DFT results

With RPBE ΔSCF on r2SCAN+rVV10 geometries, we obtain for a surface Ru atom (bonded to 9 Ru, and to In of the adsorbate; level with the adsorbate-free surface's top heavy atom; one of 3 alike) beside the adsorbed product of the step InMe3 → InMe2* + Me* on bare Ru(0001) (coverage 0.99 per nm²) (remark: its lab check passed, but had no case like this; the product may have lower forms) a core-level Ru 3d5/2 binding energy (from the Fermi level, calibrated to one measured line) of 279.66 eV and a core-level Ru 3d5/2 binding-energy shift (relative to the substrate's own line) of -0.34 eV.
Calculations on a surface Ru atom (bonded to 6 Al and 4 Ru, and to F of the adsorbate; level with the adsorbate-free surface's top heavy atom) beside reacted HF (split into F (on Al and Ru) and H (on Ru)) on clean RuAl(110) surface (coverage 1.00 per nm²) with r2SCAN ΔSCF on r2SCAN+rVV10 geometries (remark: its lab check passed, but had no case like this; its calibration, in a metal, may not carry over; other products may be lower) yield a core-level Ru 3d5/2 binding energy (from the Fermi level, calibrated to one measured line) of 278.51 eV.